1. Au5Ga2Sn2 (C2/m): DFT (r2SCAN) reflectance (450 nm) 67 %, reflectance (550 nm) 69 %, reflectance (633 nm) 73 %, reflectance (650 nm) 74 %
2. ordered ScIrGa0.5Al1.5 (#8): DFT (r2SCAN) reflectance (450 nm) 45 %, reflectance (550 nm) 53 %, reflectance (633 nm) 55 %, reflectance (650 nm) 56 %
3. Ge12Pt4Th (#204): DFT (r2SCAN) reflectance (450 nm) 55 %, reflectance (550 nm) 50 %, reflectance (633 nm) 53 %, reflectance (650 nm) 53 %
4. Ba2Rh3PdSb4 (P-4m2): DFT (r2SCAN) reflectance (450 nm) 32 %, reflectance (550 nm) 44 %, reflectance (633 nm) 47 %, reflectance (650 nm) 48 %
5. ordered Zr0.75Ti0.25 (#59): DFT (r2SCAN) reflectance (450 nm) 62 %, reflectance (550 nm) 64 %, reflectance (633 nm) 62 %, reflectance (650 nm) 61 %
6. B4RuW (#187): DFT (r2SCAN) reflectance (450 nm) 46 %, reflectance (550 nm) 42 %, reflectance (633 nm) 41 %, reflectance (650 nm) 41 %
7. cubic Laves phase EuPt2: DFT (r2SCAN) reflectance (450 nm) 56 %, reflectance (550 nm) 59 %, reflectance (633 nm) 61 %, reflectance (650 nm) 61 %
8. YRh5Si2 (Immm): DFT (r2SCAN) reflectance (450 nm) 54 %, reflectance (550 nm) 57 %, reflectance (633 nm) 59 %, reflectance (650 nm) 60 %
9. AgHf2Zn (#99): DFT (r2SCAN) reflectance (450 nm) 59 %, reflectance (550 nm) 56 %, reflectance (633 nm) 53 %, reflectance (650 nm) 53 %
10. Cr3V (#71): DFT (r2SCAN) reflectance (450 nm) 56 %, reflectance (550 nm) 57 %, reflectance (633 nm) 56 %, reflectance (650 nm) 56 %
11. HfRhY (#74): DFT (r2SCAN) reflectance (450 nm) 50 %, reflectance (550 nm) 51 %, reflectance (633 nm) 54 %, reflectance (650 nm) 54 %
12. Y2SiTe (R-3m): r2SCAN+rVV10 reflectance (450 nm) 33 %, reflectance (550 nm) 35 %, reflectance (633 nm) 39 %, reflectance (650 nm) 39 %
13. SrCa2F (Fd-3m): r2SCAN+rVV10 reflectance (450 nm) 44 %, reflectance (550 nm) 58 %, reflectance (633 nm) 57 %, reflectance (650 nm) 57 %
14. P2PtSr (#10): DFT (r2SCAN) reflectance (450 nm) 40 %, reflectance (550 nm) 40 %, reflectance (633 nm) 44 %, reflectance (650 nm) 43 %
15. Bi2Pd8Sn (#71): DFT (r2SCAN) reflectance (450 nm) 55 %, reflectance (550 nm) 59 %, reflectance (633 nm) 62 %, reflectance (650 nm) 62 %
16. Ba3In2Pd4 (#12): DFT (r2SCAN) reflectance (450 nm) 43 %, reflectance (550 nm) 48 %, reflectance (633 nm) 51 %, reflectance (650 nm) 52 %
17. Zr5PdSb3 (P63/mcm): DFT (r2SCAN) reflectance (450 nm) 42 %, reflectance (550 nm) 49 %, reflectance (633 nm) 53 %, reflectance (650 nm) 53 %
18. Hf2Ir3Ti (#71): DFT (r2SCAN) reflectance (450 nm) 52 %, reflectance (550 nm) 51 %, reflectance (633 nm) 50 %, reflectance (650 nm) 50 %
19. CaGeRu (#129): DFT (r2SCAN) reflectance (450 nm) 38 %, reflectance (550 nm) 45 %, reflectance (633 nm) 45 %, reflectance (650 nm) 46 %
20. Ca5InSn4 (#123): DFT (r2SCAN) reflectance (450 nm) 40 %, reflectance (550 nm) 58 %, reflectance (633 nm) 66 %, reflectance (650 nm) 68 %
21. Hf2N6TiZr3 (#12): DFT (r2SCAN) reflectance (450 nm) 63 %, reflectance (550 nm) 84 %, reflectance (633 nm) 89 %, reflectance (650 nm) 90 %
22. B4Mo3TiV2 (#38): DFT (r2SCAN) reflectance (450 nm) 52 %, reflectance (550 nm) 55 %, reflectance (633 nm) 57 %, reflectance (650 nm) 57 %
23. In3Ir5 (#65): DFT (r2SCAN) reflectance (450 nm) 55 %, reflectance (550 nm) 56 %, reflectance (633 nm) 61 %, reflectance (650 nm) 61 %
24. CuSY3 (#62): DFT (r2SCAN) reflectance (450 nm) 32 %, reflectance (550 nm) 44 %, reflectance (633 nm) 51 %, reflectance (650 nm) 52 %